DFT results

With HSE06, we obtain for Ca on Al's site in AlSb (F-43m) a minimum Ca–Sb interatomic distance in charge state 0 of 2.94 Å, a magnitude of the Ca displacement from its lattice site for defect charge 0 of 0.81 Å, a minimum Ca–Sb interatomic distance in charge state -1 of 2.88 Å and a magnitude of the Ca displacement from its lattice site for defect charge -1 of 0.21 Å.